Substitutional lead on the scandium site in scandium trifluoride (ScF3) in Pm-3m (1 of 8 replaced) was studied in LDA, where its computed widest band gap in the vicinity of the Fermi level equals 3.119 eV and its computed highest occupied to lowest unoccupied eigenvalue gap equals 0.000 eV.